Calculated properties

1. GaPtRuFe [F-43m]: r2SCAN meta-GGA computed E_gap with SO coupling 0.00 eV
2. PtMgCa2O6 [C2/m]: r2SCAN meta-GGA computed E_gap with SO coupling 0.00 eV
3. AuRhHf2 [C2/m]: r2SCAN meta-GGA computed E_gap with SO coupling 0.00 eV
4. Pt12SrB6 [R-3m]: r2SCAN meta-GGA computed E_gap with SO coupling 0.00 eV
5. Au3Ge2 [Cmcm]: r2SCAN meta-GGA computed E_gap with SO coupling 0.00 eV
6. AuAg2Zr [I-4m2]: r2SCAN meta-GGA computed E_gap with SO coupling 0.00 eV
7. ScPTe [Pmm2]: HSE06 hybrid DFT computed E_gap with SO coupling 0.00 eV
8. Pd2NiTa [I4/mmm]: r2SCAN meta-GGA computed E_gap with SO coupling 0.00 eV
9. AgIrCa2 [P4/mmm]: r2SCAN meta-GGA computed E_gap with SO coupling 0.00 eV
10. PbHgCa2 [Fm-3m]: HSE06 hybrid DFT computed E_gap with SO coupling 0.11 eV
11. Al4Au3Pu2Si2 [Cmmm]: r2SCAN meta-GGA computed E_gap with SO coupling 0.00 eV
12. V2MnTe6 [C2/m]: r2SCAN+rVV10 computed E_gap with SO coupling 0.00 eV